Compound & Symmetry & Case & Theory & Remark & Result \\
\hline
Sn_4 adsorbed on the (2×2) O(hcp)/Ru(0001) surface at 0.25 ML O coverage & - & most favorable stacked or standing-up configuration & r2SCAN+rVV10 & the slab's magnetism may be an artefact & minimum Sn-Sn interatomic distance in the cluster 2.93 angstrom; distance to the nearest surface Ru atom 2.60 angstrom; net Bader charge of the cluster 1.21 e; μ$_{spin}$(cluster), Hirshfeld 0.0 μB; adhesion energy relative to the free cluster frozen in its supported geometry (positive = bound) 8.62 eV \\
fluorite-type CoSi$_{2}$ & Fm-3m, cubic & - & rev-vdW-DF2 & not checked against measurements & harmonic ΔG of formation at 200 °C -0.439 eV per atom; harmonic ΔG of formation at 300 °C -0.438 eV per atom; harmonic ΔG of formation at 400 °C -0.437 eV per atom \\
perovskite-phase CaTiO$_{3}$ with Si occupying 1 of the Ti sites in 8 formula units & - & P-1, stress-free & HSE06 on r2SCAN+rVV10 geometries & not checked against measurements & calculated band-gap energy 3.9 eV \\
amorphous InGaZnO_x (In/Ga/Zn molar ratio 1/3/2) & - & In atom (bonded to 4 O and 1 H; to 5 O without the defect; 2.12 Å from the defect) at an O vacancy holding one H (charge +1; as H on metal; the missing O was bonded to 1 In, 1 Ga and 2 Zn; nearest metals Ga at 1.8 Å, Zn at 1.9 Å, In at 2.4 Å, Zn at 2.6 Å and Ga at 3.6 Å) & HSE06 on r2SCAN geometries & such values missed their lab check, which had only other elements; a learned potential made the glass & ¹¹⁵In NMR quadrupolar coupling parameter C_Q -230 MHz \\
amorphous InGaZnO_x (In/Ga/Zn molar ratio 1/1/2) & - & O atom (bonded to 3 Zn; 3.03 Å from the defect) at interstitial H (charge -1; as H on metal; nearest metals Zn at 1.7 Å, Zn at 1.8 Å, Ga at 2.2 Å, Zn at 2.9 Å and Zn at 3.1 Å) & r²SCAN & such values missed their lab check; a learned potential made the glass; usually not the lowest form at this charge; includes a lasting rearrangement of the glass & ¹⁷O QCC (C_Q) 4.72 MHz; η (EFG) 0.07 \\
wurtzite AlN with Mg on 25% of the cation sites and Hf on 25% of the cation sites, with the dopants confined to every second basal plane & - & stress-free, Al24Mg12Hf12N48 cell, single domain & GGA-PBEsol & the same calculation in r2SCAN+rVV10 missed its lab check & piezoelectric coefficient d$_{33}$ 23.9 pm/V; piezoelectric coefficient d$_{31}$ -8.9 pm/V; piezoelectric coefficient d$_{15}$ -5.0 pm/V; effective d33,f of a film clamped by its substrate, along c 12.20 pm/V \\
otherwise hydrogen-covered 4H-SiC(11-20) & - & reaction PH3(g) → PH2* + H* (dissociative adsorption; PH2 goes to the Si atom and H to the C atom) at two bonded surface atoms (bare Si and bare C), cell cross-section 1.07 nm² parallel to the surface & r2SCAN+rVV10 & this method missed its lab check on barriers & E$_{a}$ (relative to the adsorbed state) 0.59 eV; transition state energy with respect to the isolated reactants -0.32 eV; activation energy of the reverse reaction 2.73 eV \\
cubic LiPdGa$_{2}$ intermetallic & Fm-3m, cubic & structure optimized with r2SCAN & r2SCAN + spin-orbit coupling & - & ⟨v$_{F}$⟩ 12.0 ×10⁵ m/s \\
bare copper(111) & - & reaction RuO4 → RuO3* + O* at a full inhibitor layer of butanethiol (bound by BuSH → C4H9S* + ½ H2; 6.1 per nm²), lateral cell area 1.48 nm², under 10 Pa of gas & transition-state theory on rev-vdW-DF2//r2SCAN+rVV10 & not checked against measurements; from a constrained structure, not a true saddle; includes a rearrangement of the surface; the inhibitors move aside, over an unknown barrier; the top may be a constrained point on the way into the layer; with estimated vibrations & log10(k_−1/s⁻¹) for the reverse step at 250 °C -5.4; log10 of the reaction probability per impingement at T = 250 °C -11.3 \\
the reaction CH3NCH* → CH3N* + CH* on Si/Ti-terminated C54-TiSi2(131) (axes a < b < c) & - & - & rev-vdW-DF2 & the surface itself rearranges & C-N bond length in the transition state (breaking bond) 1.85 angstrom; ν‡ (magnitude of the imaginary frequency, fixed slab) 444 cm^-1; total net Bader charge of the adsorbed species in the TS geometry -2.17 e; zero-point energy correction to the forward activation energy -0.10 eV \\
a-InGaO (In:Ga = 1:5) & - & Ga atom (bonded to 5 O; 3.84 Å from the defect) at interstitial H (charge +1; as a hydroxyl; nearest metals Ga at 2.4 Å, Ga at 2.6 Å, In at 2.7 Å, Ga at 2.9 Å and Ga at 3.6 Å) & r²SCAN & such values missed their lab check; a learned potential made the glass & NQCC C_Q for Ga-71 -21.1 MHz; η (EFG) 0.81 \\
amorphous In$_{2}$O$_{3}$ & - & O atom (bonded to 3 In at 2.04 to 2.09 Å), defect-free quenched configuration #1 & HSE06 on r2SCAN geometries & such values missed their lab check; a learned potential made the glass & ¹⁷O QCC (C_Q) 3.99 MHz \\
layer of Cl adatoms on the N-terminated ε-TaN(10-11) surface & - & 1.12 nm² of surface per periodic cell & rev-vdW-DF2 & the surface itself rearranges; at best metastable in rev-vdW-DF2; a forced packing, past saturation & φ (coverage 14.3 nm⁻²) 5.97 eV; mean Bader charge per adsorbate at 14.3 per nm² -0.50 e \\
gas-phase reaction [AgCl]2 → 2 AgCl & - & - & ωB97M(2)//PBE0-D3(BJ) & not checked against measurements & enthalpy change of dissociation at 298 K 184.1 kJ/mol \\
P-doped Σ9 (221)[1-10] symmetric tilt grain boundary in bcc Mo & - & areal solute density 1/0.89 nm⁻² & r²SCAN & this method missed its lab check & lowest segregation energy, referenced to a substitutional site in bulk Mo (negative values favour segregation) -2.27 eV \\
[Fe(C$_{6}$H$_{5}$O$_{7}$)(H$_{2}$O)$_{3}$] dissolved in water & - & octahedral, sextet, ligand bound by 1 alcohol O and 2 carboxyl O, protonated at carboxyl O; ligand, in any protonation state: citrate & B3LYP-D4/C-PCM with 12 explicit outer waters & - & mean bond length from Fe to the ligand's alcohol O 1.954 Å; average Fe–O(carboxyl) bond length 2.010 angstrom; mean Fe–O(water) bond distance 2.074 angstrom; no. of H-bonds donated to outer H₂O 6; number of H-bonds accepted by the solute from the outer waters 6 \\
amorphous InGaZnO_x (In/Ga/Zn molar ratio 3/1/2) & - & In atom (bonded to 6 O at 2.12 to 2.25 Å), defect-free quenched configuration #5 & LAK on r2SCAN geometries & such values missed their lab check, which had only other elements; a learned potential made the glass & ¹¹⁵In NMR quadrupolar coupling parameter C_Q -171 MHz \\
an O vacancy near the interface of amorphous La2O3 on amorphous SiO2 & - & 1.8 Å into the amorphous La2O3 from interface 1, total charge 0, reaction: the O vacancy + H2 → 2 H on its cations & r²SCAN & one path at one site in one model; a lower spin state wasn't relaxed; not checked against measurements & activation energy of the forward reaction 0.21 eV \\
gas-phase dissociation Hf(NH2)(NMe2)3⁻ → Hf(NMe2)3⁻ + NH2 & - & - & ωB97M-V//ωB97X-D3(BJ) & not checked against measurements; the ion is at best metastable & 0 K dissociation energy 3.80 eV \\
amorphous HfO$_{2}$ with 6.7 OH/nm² & - & reaction Hf(NMe2)4 → HfC8H24N4(H)* (in which the surface's O-H bond parts, with what it took from the surface in brackets; Hf(NMe2)4 = tetrakis(dimethylamido)hafnium) at a full inhibitor layer of trimethoxy(phenyl)silane (bound by SiPh(OMe)3 + H* → SiC8H11O2* + CH4O; 2.5 per nm²), less one molecule per cell,, cell footprint 1.19 nm² & optB88-vdW//r2SCAN+rVV10 & not checked against measurements; a product has no bond to the surface, and might desorb; one patch of a glass that a learned potential made; the reference layer relaxed to a lower form & reaction energy from the separated reactants to the adsorbed products -0.83 eV \\
amorphous SiO$_{2}$ with 4.1 OH/nm² & - & reaction O-H* + Mo(NtBu)2(NMe2)2 → O-Mo(NtBu)2(NMe2)* + HNMe2 (Mo(NtBu)2(NMe2)2 = bis(tert-butylimido)bis(dimethylamido)molybdenum) at a full inhibitor layer of (dimethylamino)trimethylsilane (bound by SiMe3(NMe2) + H* → SiC3H9* + C2H7N; 2.8 per nm²), lateral cell area 1.45 nm², under 10 Pa of gas & transition-state theory on optB88-vdW//r2SCAN+rVV10 & not checked against measurements; one patch of a glass that a learned potential made; the slab has a lower form; with estimated vibrations & Arrhenius E$_{a}$ of the reaction from the adsorbed state at 250 °C 2.14 eV; log10(k/s⁻¹) from the adsorbed state at 250 °C -12.8; log10(k_−1/s⁻¹) for the reverse step at 250 °C 11.5; log10 of the reaction probability per impingement at T = 250 °C -23.9 \\
tetragonal CuAl$_{2}$ intermetallic & I4/mcm, tetragonal & randomly distributed Al_Cu substitutional defects, Cu-site fraction 19%, overall site fraction 6.2/100, no phonons, direction-averaged & LDA + Kubo-Greenwood on PBEsol geometries & not checked against measurements; the extrapolation to zero broadening is over 20% unsure; may be somewhat high, as the method gives the perfect crystal a resistivity too & ρ$_{0}$ 4.3 μΩ-cm; concentration-normalised residual resistivity of the defects 0.69 μΩ cm per % of sites \\
OH-terminated m-ZrO$_{2}$(-111) (4.5 bridging OH nm⁻²) & - & surface O atom (bonded to 2 H and Zr; donating an H bond to O; 0.5 Å above the adsorbate-free surface's top heavy atom) beside reacted EtCOOH (split into C3H5O2 (on Zr) and H (on O)), at a coverage of 0.75/nm² & r2SCAN+rVV10 & other products may be lower & shortest O–H bond length 0.97 angstrom; maximum bond distance r$_{max}$(O–H) 1.02 angstrom; bonded O–Zr distance 2.28 angstrom; H···O distance of the donated hydrogen bond 1.58 angstrom \\
ferromagnetic Ni(111) slab with one Br-for-Ni substitution 2.0 Å below the surface & - & - & r2SCAN+rVV10 on rescaled rev-vdW-DF2 geometries & the same calculation in rev-vdW-DF2 missed its lab check on pure metals & energy to replace nickel with bromine, using ferromagnetic solid nickel and gas-phase HBr minus ½ H$_{2}$ as reservoirs 3.19 eV; segregation energy E$_{seg}$ with respect to the same type of site at a depth of 4.0 Å (negative if this site is favoured) 0.07 eV \\